In2AlP2As (space group P3m1) / DFT (PBE) (remark: without LO-TO splitting) / ω_max(Γ) 366 1/cm